Simulation summary

Q: What does r2SCAN give for the (100) surface of rock-salt GaTe (space group Fm-3m) (ending in GaTe over GaTe)?
A: The direction-averaged surface stress (tensile positive) is 2.3 N/m.